{"compound": "clean NiSi(010) (Pnma setting, b the shortest axis)", "system": "C atom (bonded to 3 H and N; C-N 1.45 Å; one of 8 alike) of intact adsorbed Ta(NMe2)5, adsorbate coverage of 0.44 per nm²", "method": "r2SCAN on r2SCAN+rVV10 geometries", "remark": "the thin slab distorts; the surface is metastable, as it has a lower form; at best metastable, as a reacted form is lower; the hole is probably overscreened in this small cell; a charge-transfer final state, so the main line may lie higher", "Bader charge on C in the core-hole state, including the charge of the hole [e]": -0.80, "ΔN_Bader of the adsorbate (core-hole state minus ground state, overestimates charge transfer)": 0.66}